{"formula": "CuGaSnSiO6", "sg": "R3", "xc": "LAK", "remark": "doubtful: it includes the strain energy of another functional's geometry", "heat of formation [eV/atom]": -1.95}
{"formula": "Au7In6Sb2", "sg": "P-3m1", "xc": "r2SCAN", "heat of formation [eV/atom]": -0.15}
{"formula": "BaInAlTe4", "sg": "P4/nbm", "xc": "HSE06", "mean atomic volume [Å³/atom]": 38.0}
{"formula": "Mg2Tl", "sg": "P31m", "case": "neutral interstitial hydrogen atom, in the magnesium-rich limit, using a cell of 54 atoms", "xc": "PBEsol", "ΔE_f [eV]": 0.20}
{"formula": "ScAgZrS4", "sg": "Imma", "xc": "PBEsol", "heat of formation [eV/atom]": -1.42}
{"formula": "Rb2CuAuCl6", "sg": "I4/mmm", "xc": "r2SCAN", "theoretical smallest valence-to-conduction band gap at the same k-point [eV]": 0.370}
{"formula": "Pd4Ge", "sg": "Cmmm", "xc": "PBEsol", "mean atomic volume [Å³/atom]": 15.5}
{"formula": "BiIn3S6", "sg": "P21/m", "xc": "r2SCAN", "average bond length from Bi to its 7 closest atoms [Å]": 2.917}
{"formula": "Ga4PSb3", "sg": "R3m", "case": "substitutional tin on the gallium site (site 1 of 4), sublattice concentration 1/16", "xc": "LDA", "DOS near E_F (about ±0.4 eV) [states/eV per atom]": 0.139}
{"formula": "La8Al2Ge(001) slab", "sg": "C2/m", "case": "slab thickness = 13.4 Å", "xc": "HSEsol", "DOS near E_F (about ±0.2 eV) [states/eV per atom]": 0.742}
{"formula": "CsTe4", "sg": "P2_1/c", "case": "neutral cesium vacancy, in the cesium-rich limit, using a cell of 40 atoms", "xc": "rev-vdW-DF2", "remark": "doubtful: it includes the strain energy of another functional's geometry", "ΔE_f [eV]": 3.07}
{"formula": "TaWN", "sg": "P31m", "case": "neutral nitrogen vacancy (site 1 of 2), 27-site supercell, all Δμ = 0 relative to the elemental phases", "xc": "HSE06", "remark": "doubtful: it includes the strain energy of another functional's geometry", "ΔE_f [eV]": 1.64}
{"formula": "AuSn2(001) slab", "sg": "C2/c", "case": "slab thickness = 8.6 Å", "xc": "PBEsol", "DOS near E_F (about ±0.2 eV) [states/eV per atom]": 0.514}
{"formula": "Pb4Se3Te", "sg": "Imm2", "xc": "PBEsol", "a-axis lattice constant [Å]": 6.201, "cell length b [Å]": 12.38, "lattice constant c [Å]": 6.201}
{"formula": "Hf3Zr2Se10", "case": "Sn substituting for Zr in a sheet, 1 in 4", "xc": "HSEsol", "IP [eV]": 6.30}
{"formula": "ScSbTe", "sg": "I4/mmm", "case": "substitutional chlorine on the tellurium site, sublattice concentration 1/10", "xc": "PBEsol", "remark": "doubtful", "substitution energy E_sub [eV]": -0.84}